Simulation summary

## RbHTeOF$_4$ (C2/c, #15)
DFT-r2SCAN results
highest infrared-active longitudinal optical mode frequency: 3433 1/cm

## Gd5O4(SeO3)2Br3 (C2/m)
r2SCAN and HSE06 results
highest infrared-active longitudinal optical mode frequency: 918 1/cm

## ScAlCO (P63mc)
DFT-r2SCAN results
highest infrared-active longitudinal optical mode frequency: 826 1/cm

## CrP$_2$O$_8$ (C2/c, #15)
r2SCAN+U and HSE06 results
highest infrared-active longitudinal optical mode frequency: 1269 1/cm

## Be2Si2As3P (C2)
DFT-r2SCAN results
highest infrared-active longitudinal optical mode frequency: 575 1/cm

## CuMgInTe$_3$ (Cm, #8)
r2SCAN and r2SCAN+rVV10 results
highest infrared-active longitudinal optical mode frequency: 279 1/cm

## CaLaMgAl$_2$Si$_3$O$_{12}$(OH) (P2$_1$/m, #11)
DFT-r2SCAN results
highest infrared-active longitudinal optical mode frequency: 3318 1/cm

## TlZnAsO$_4$ (P2$_1$, #4)
DFT-r2SCAN results
highest infrared-active longitudinal optical mode frequency: 881 1/cm

## magnesium monosulfide (F$\bar{4}$3m, #216)
DFT-r2SCAN results
highest infrared-active longitudinal optical mode frequency: 433 1/cm
measured: MgS (NaCl type, Fm-3m): zone-centre LO phonon = 430 cm⁻¹

## Ba3Al2As4 (Pnma)
r2SCAN and r2SCAN+rVV10 results
highest infrared-active longitudinal optical mode frequency: 373 1/cm

## GaIrSe$_3$ (Pnma, #62)
DFT-r2SCAN results
highest infrared-active longitudinal optical mode frequency: 290 1/cm

## Zn$_2$Ni$_{11}$O$_{13}$ (Immm, #71)
r2SCAN+U and HSE06 results
highest infrared-active longitudinal optical mode frequency: 589 1/cm

## delta-diholmium trisulfide
DFT-r2SCAN results
highest infrared-active longitudinal optical mode frequency: 354 1/cm

## bismuth trisulfide (R$\bar{3}$m, #166)
r2SCAN and r2SCAN+rVV10 results
highest infrared-active longitudinal optical mode frequency: 264 1/cm

## Ag$_4$CdSi$_2$S$_7$ (Cc, #9)
DFT-r2SCAN results
highest infrared-active longitudinal optical mode frequency: 577 1/cm

## Y$_6$NiSi$_2$S$_{14}$ (P3, #143)
r2SCAN and PBEsol+U results
highest infrared-active longitudinal optical mode frequency: 576 1/cm

## tetragonal CsPb$_2$Cl$_5$
r2SCAN and r2SCAN+rVV10 results
highest infrared-active longitudinal optical mode frequency: 221 1/cm

## stannic sulfide (R$\bar{3}$m, #166)
r2SCAN and r2SCAN+rVV10 results
highest infrared-active longitudinal optical mode frequency: 362 1/cm

## Ag$_2$MgTiSe$_4$ (I$\bar{4}$, #82)
r2SCAN and r2SCAN+rVV10 results
highest infrared-active longitudinal optical mode frequency: 349 1/cm

## Gd$_5$V$_2$O$_{12}$ (C2, #5)
r2SCAN+U and HSE06 results
highest infrared-active longitudinal optical mode frequency: 775 1/cm

## Zn$_2$CrF$_6$ (P2$_1$/c, #14)
r2SCAN+U and HSE06 results
highest infrared-active longitudinal optical mode frequency: 558 1/cm

## Ca2MnFeO5 (Pnma)
r2SCAN+U and HSE06 results
highest infrared-active longitudinal optical mode frequency: 758 1/cm

## PbFCl-type strontium fluoride chloride
DFT-r2SCAN results
highest infrared-active longitudinal optical mode frequency: 376 1/cm

## Ni$_2$GeF$_8$ (C2/m, #12)
r2SCAN+U and HSE06 results
highest infrared-active longitudinal optical mode frequency: 697 1/cm

## Zn(AsF$_6$)F (Imma, #74)
DFT-r2SCAN results
highest infrared-active longitudinal optical mode frequency: 795 1/cm

## wurtzstannite Cu$_2$HgGeS$_4$
DFT-r2SCAN results
highest infrared-active longitudinal optical mode frequency: 392 1/cm

## Gd$_3$Y$_{13}$O$_{24}$ (C2, #5)
r2SCAN and HSE06 results
highest infrared-active longitudinal optical mode frequency: 626 1/cm

## Zn$_2$Fe$_3$VO$_8$ (C2/m, #12)
r2SCAN+U and HSE06 results
highest infrared-active longitudinal optical mode frequency: 668 1/cm

## CaScF$_5$ (C2/c, #15)
DFT-r2SCAN results
highest infrared-active longitudinal optical mode frequency: 674 1/cm

## Ba$_2$Fe$_2$OSe$_2$F$_2$ (I4/mmm, #139)
r2SCAN and HSE06 results
highest infrared-active longitudinal optical mode frequency: 423 1/cm

## Li2CoSiO4 (Pna21)
r2SCAN+U and HSE06 results
highest infrared-active longitudinal optical mode frequency: 1013 1/cm

## ordered Sr$_2$FeW$_{0.5}$Mo$_{0.5}$O$_6$ (P$\bar{1}$, #2)
r2SCAN+U and PBEsol+U results
highest infrared-active longitudinal optical mode frequency: 752 1/cm